bare Si(100), with buckled dimers (p(2×2)), N atom (bonded to 2 H and C, and to Si of the surface) of intact adsorbed tBuNH2, coverage 0.85 per nm² | r2SCAN+rVV10 | minimum N–H bond length 1.02 angstrom | largest bonded N–H distance 1.03 angstrom | N–C bond length 1.53 angstrom | adsorbate–surface N–Si bond length 1.95 angstrom | Δz above the uppermost heavy atom of the adsorbate-free surface 1.3 angstrom
amorphous Si3N4 with 4.3 NH2 and 4.3 NH per nm², N atom (bonded to 2 H and C, and to Si of the surface; donating an H bond to N) of intact adsorbed BuNH2, coverage 0.86 per nm² | r2SCAN+rVV10 (remark: one small patch, and a learned potential made the glass; the surface is metastable, as it has a lower form; a bond of the surface opens) | minimum N–H bond length 1.02 angstrom | largest bonded N–H distance 1.04 angstrom | N–C bond length 1.49 angstrom | adsorbate–surface N–Si bond length 1.89 angstrom | hydrogen-bond distance from the donated H to the N acceptor 1.89 angstrom | Δz above the uppermost heavy atom of the adsorbate-free surface 0.0 angstrom
GaN(10-10), with one NH2 on each top Ga and one H on each top N, surface N atom (bonded to 2 H and Ga; accepting 2 H bonds from N, donating an H bond to N; level with the surface's top heavy atom; one of 6 alike) | r2SCAN+rVV10 | minimum N–H bond length 1.01 angstrom | largest bonded N–H distance 1.02 angstrom | N–Ga bond length 1.89 angstrom | minimum H···A hydrogen-bond distance with this atom as acceptor A and N as donor 2.25 angstrom | hydrogen-bond distance from the donated H to the N acceptor 2.25 angstrom
α-cristobalite SiO2(101) slab with single (Q3) silanols at a coverage of 4.9 nm⁻², N atom (in Cl2H2MoNO; bonded to 2 H and Mo; donating an H bond to O) of the adsorbed product of the step O-MoOCl3* + NH3 → O-MoOCl2(NH2)* + HCl (earlier: MoOCl4 binds at O-H and loses Cl as HCl), adsorbed at an areal density of 0.61/nm² | r2SCAN+rVV10 (remark: the product may have lower forms) | minimum N–H bond length 1.01 angstrom | largest bonded N–H distance 1.03 angstrom | N–Mo bond length 1.90 angstrom | hydrogen-bond distance from the donated H to the O acceptor 1.87 angstrom | Δz above the uppermost heavy atom of the adsorbate-free surface 1.4 angstrom
amorphous Al2O3 with a surface fluorine density of 7.2 nm⁻², N atom (bonded to 2 H and N) of intact adsorbed N2H4, adsorbed at an areal density of 0.90/nm² | r2SCAN+rVV10 (remark: one small patch, and a learned potential made the glass; the surface is metastable, as it has a lower form) | minimum N–H bond length 1.01 angstrom | largest bonded N–H distance 1.02 angstrom | d_N-N 1.45 angstrom | Δz above the uppermost heavy atom of the adsorbate-free surface 0.7 angstrom
aminated monoclinic HfO2(001) (bridging NH2: 3.8 nm⁻², bridging OH: 3.8 nm⁻²), surface N atom (bonded to 2 H and Hf, and to Si of the adsorbate; donating an H bond to O; 0.6 Å above the adsorbate-free surface's top heavy atom) beside reacted SiMe3Cl (split into C3H9Si (on N) and Cl (on Hf)), adsorbed at an areal density of 0.95/nm² | r2SCAN+rVV10 (remark: the surface is metastable, as it has a lower form; other products may be lower) | minimum N–H bond length 1.02 angstrom | largest bonded N–H distance 1.03 angstrom | N–Hf bond length 2.36 angstrom | surface–adsorbate N–Si bond length 1.80 angstrom | hydrogen-bond distance from the donated H to the O acceptor 1.90 angstrom